MgZnSe2 (P3m1) by LDA → hole eff. mass (directional harmonic avg.) 0.317 m_e
Ag₂K₂SeTe (P4mm, tetragonal) by PBEsol (remark: doubtful) → hole eff. mass (directional harmonic avg.) 0.279 m_e
Cs₂I₆PbSn (P4/mmm, tetragonal) by LDA → hole eff. mass (directional harmonic avg.) 0.062 m_e
cubic O₃SnSr by MS2 (remark: doubtful) → hole eff. mass (directional harmonic avg.) 1.034 m_e
sinoite (N₂OSi₂), biaxial ε∥ = +1.5%, (010) plane by PBE+D3(BJ) → hole eff. mass (directional harmonic avg.) 2.491 m_e, energy relative to the unstrained structure 5.227 meV/atom, mean in-plane stress (negative in compression) 4.643 GPa
HfTiO4 (P4/nbm) by GLLB-SC (remark: doubtful) → hole eff. mass (directional harmonic avg.) 3.462 m_e
GeLi₈O₆ (P6₃cm, hexagonal), ε_[11̄00] = +3%, uniaxial by LDA → hole eff. mass (directional harmonic avg.) 2.213 m_e, energy relative to the unstrained structure 3.143 meV/atom, uniaxial tensile stress (negative in compression) 3.784 GPa
AlGaInP₃ (P3m1, trigonal) by PBE → hole eff. mass (directional harmonic avg.) 0.229 m_e
As₄GaLiSn₂ (I4̄, tetragonal), external pressure of 3 GPa by PBE → hole eff. mass (directional harmonic avg.) 0.119 m_e
AlIn₂N₅Sc₂ (R3m, rhombohedral) by PBE (remark: doubtful) → hole eff. mass (directional harmonic avg.) 0.562 m_e
AlInN₂ (R3m, rhombohedral) by rev-vdW-DF2 → hole eff. mass (directional harmonic avg.) 0.289 m_e
Ge₃N₈SiSnZr (Pm, monoclinic) by rSCAN (remark: doubtful) → hole eff. mass (directional harmonic avg.) 2.083 m_e